Simulation summary

InGaN2 (indium gallium nitride) [P3m1, no. 156], neutral V_{In} center (site 2 of 3), cell size N_atoms = 36 | GGA-PBEsol | net spin moment of the cell 3 μB | largest spin moment on one atom 0.269 μB
GeSb2S2Te2 [R3m, no. 160], two-dimensional structure, 1 layer thick | rVV10 | calculated band gap 0.78 eV
WMoSi4 (tungsten molybdenum silicide) [P4/mmm, no. 123], (110) face, 6.8 Å thin film | GGA-PBEsol | mean distance to the nearest neighbour 2.544 Å | distance between the film's outermost nuclei 4.608 Å | shortest distance between two atoms 2.508 Å
Ni-Cu-Al compound NiCuAl2 [P4/mmm, no. 123] | GGA-PBEsol | calculated band gap 0.00 eV
ZnCd2F2Br4 [I4/mmm, no. 139] | HSE (remark: doubtful: it includes the strain energy of another functional's geometry) | energy of mixing from Cd3F2Br4 and Zn3F2Br4 in the I4/mmm structure 14.18 meV/atom
B2 CaCd, (110) face, 16.0 Å thin film | GGA-PBEsol (remark: doubtful) | density of states within about 0.2 eV of the Fermi level 0.680 states/eV per atom
Sr2Pb2As3Cl3 [Cm, no. 8] | LDA | volume 26.8 Å³/atom
AlPO4 [P2_1, no. 4], (001) face, 4.5 Å thin film | revPBE+D3(BJ) | calculated band gap 5.72 eV; vs measured: bulk AlPO4 (phase not stated): optical gap = 8.1 eV
TiNiS2 (titanium nickel sulfide) [Imm2, no. 44], (010) face, 11.2 Å thin film | GGA-PBEsol | density of states within about 0.2 eV of the Fermi level 0.559 states/eV per atom
MgI2 (magnesium iodide), neutral Mg_{I} center in a sheet, 36-atom supercell, I-rich conditions | LDA (remark: doubtful: it includes the strain energy of another functional's geometry) | formation energy 8.83 eV
Al2TeSe, Pb_{Al} center (next to 1 Al and 3 Te) in a sheet, on 1 of 18 sublattice sites | GGA-PBE | substitution energy 1.64 eV
ZrS2 (zirconium sulfide) [Pca2_1, no. 29], (100) face, 12.8 Å thin film | r2SCAN+rVV10 | electron affinity 2.99 eV